First-principles data

We ran HSE06 on AgPt₂Pd₂Ba (space group Imm2, no. 44) and found that its mean atomic volume is 19.5 Å³ per atom.
We ran r2SCAN on MoRuV₆ (space group P4/mmm, no. 123) and found that its mean atomic volume is 13.4 Å³ per atom.
We ran PET-OMat-S (machine-learned potential) on Zn2PN3 (space group Cmc21) (+2% uniaxial strain along [100]) and found that its mean atomic volume is 10.9 Å³ per atom.
When Ca3SiS (space group Imma) is calculated with HISS, the mean atomic volume is 28.5 Å³ per atom.
We ran PBEsol on Rh₃TiSc₂ (space group Cmmm, no. 65) and found that its mean atomic volume is 15.6 Å³ per atom.
We ran PET-OMat-S (machine-learned potential) on B8 BaO and found that its mean atomic volume is 21.4 Å³ per atom.
When AlSbO₄ (space group Cmmm, no. 65) is calculated with PBEsol, the mean atomic volume is 10.3 Å³ per atom.
When AlLiRb₂F₆ (space group P-3m1, no. 164) is calculated with AM05, the mean atomic volume is 15.4 Å³ per atom.